Calculated properties

* tetragonal Li3InAl2Te6 (I-4, No. 82): PBEsol elastic stiffness c13 24.89 GPa, elastic stiffness c33 39.56 GPa, elastic stiffness c44 17.16 GPa, Poisson's ratio (Voigt–Reuss–Hill average) 0.319, polycrystalline P-wave velocity 3.183 km s⁻¹, polycrystalline shear wave velocity 1.642 km s⁻¹
* VW2B2 (P4/mbm): HISS+SOC cell volume per atom 10.6 Å³/atom
* tetragonal Pt4GaSn (P4/mmm, No. 123): MACE-MPA-0 (machine-learned potential) G_Hill 35.69 GPa, polycrystalline Young's modulus (Hill) 99.19 GPa, elastic stiffness c11 187.3 GPa, elastic stiffness c12 165.7 GPa, elastic stiffness c13 121.0 GPa, elastic stiffness c33 174.3 GPa
* monoclinic In3Ga4SbAs6 (Cm, No. 8): r2SCAN average distance between Ga and its 4 nearest neighbours 2.499 Å
* tetragonal Hf4RhCd (P4/mmm, No. 123), at the lattice parameters of Hf4RhIn: r2SCAN nearest-neighbor distance averaged over all atoms 2.957 Å, mean distance between the cadmium site and the 12 closest atoms 3.154 Å
* cubic TiFeNiAl (F-43m, No. 216), +4.5% biaxial strain in (001), no Poisson relaxation: LAK (remark: doubtful) mean density of states in a window of roughly ±0.2 eV centred on EF 0.565 states/eV per atom, average electron speed at the Fermi level 3.049 10⁵ m/s, degree of spin polarisation around EF 4.72 %, maximum site-projected spin moment 1.763 μ_B
* MgZnCdSe2Te (P1): r2SCAN bulk modulus K 50 GPa
* orthorhombic Y2AlN3 (Immm, No. 71), +2.4% biaxial strain in (010), no Poisson relaxation: PET-OMat-S (machine-learned potential) E_strain 17.74 meV atom⁻¹, avg. in-plane stress (+ = tension) 8.591 GPa
* tetragonal Sr2CuN2 (I4/mmm, No. 139): PBEsol heat of formation -0.51 eV/atom
* tetragonal Pb3SnSeTe3 (P4/mmm, No. 123): SCAN (remark: doubtful: it includes the strain energy of another functional's geometry) heat of formation -0.37 eV/atom
* CaCdF2Cl2 (P2/m): HSE06+D3(BJ) (remark: doubtful: this method may have relaxed the cell to another structure than the given one) bulk modulus K 23 GPa
* orthorhombic Ti4PtZn (Cmmm, No. 65), at the lattice parameters of Hf4PtZn: r2SCAN (remark: without LO-TO splitting) highest phonon wavenumber at q = 0 (without LO–TO splitting) 215 cm^-1
* CaGaPO (P3m1): HSE06 calculated Eg^dir 3.278 eV
* tetragonal Sr2Ir2AlSi (P4mm, No. 99), -3% equibiaxial strain in (001): MACE-MPA-0 (machine-learned potential) E_strain 18.76 meV atom⁻¹, avg. in-plane stress (+ = tension) -4.054 GPa
* orthorhombic TaVPt6 (Cmmm, No. 65): PBEsol+SOC mean density of states in a window of roughly ±0.2 eV centred on EF 0.662 states/eV per atom, maximum site-projected spin moment 0.741 μ_B, largest absolute orbital contribution to an atom's magnetic moment 0.018 μ_B
* LaPd (Cmcm): HSE06 calculated VBM–CBM gap 0.00 eV